Calculated properties

Task: estimate the r2SCAN+D3(BJ) result for CaMgAsCl (space group R-3m, no. 166) (under 1.5 GPa).
Answer: lowest zone-center optical phonon frequency (negative if imaginary) 84.04 cm^-1

Q: What does PBEsol give for LiYPtSn (space group F-43m, no. 216)?
A: The lowest zone-center optical phonon frequency (negative if imaginary) is 119.6 cm^-1, the mean high-frequency relative permittivity is 19.13, the polarization-averaged long-wavelength refractive index is 4.373 and the birefringence (ne − no) is 0.000.

Task: estimate the MACE-MPA-0 (machine-learned potential) result for ordered Hg0.5Zn0.5S (space group I-42d, no. 122) (under 4.5 GPa).
Answer: lowest zone-center optical phonon frequency (negative if imaginary) 34.08 cm^-1

Task: estimate the r2SCAN result for Sc2GaAl2N5 (space group R3m, no. 160).
Answer: lowest zone-center optical phonon frequency (negative if imaginary) 114.4 cm^-1 and in-plane (⊥ c) lattice thermal conductivity at room temperature 10.86 W/(m·K)